DFT results

InScTe2 [R-3m]; DFT-PBEsol; volume 29 Å³ per atom
ZnHgSeS [Cc]; DFT-r2SCAN; calculated band gap 0.7 eV
AlGaNP [P3m1]; SCAN+rVV10; volume 15 Å³ per atom
half-Heusler SnAlLi [F-43m]; DFT-PBEsol; lowest optical phonon at the zone centre (negative if imaginary) 260.3 cm⁻¹
CdMg2S2Se [Cmc2_1]; DFT-PBEsol; static dielectric constant 8
CuAuZn2 [P4/mmm]; DFT (LDA); density of states within about 0.2 eV of the Fermi level 0.237 states/eV per atom; mean Fermi velocity 12.35 10⁵ m/s
ZrSe3 (zirconium triselenide) [P2_1/m], +3% biaxial strain parallel to (001), zero out-of-plane strain; HSE03+SOC; calculated smallest direct gap 1.341 eV
BaCdF4 [Cmc21], on the lattice of BaMgF4; DFT-r2SCAN (remark: without LO-TO splitting); highest zone-center phonon frequency 506 cm⁻¹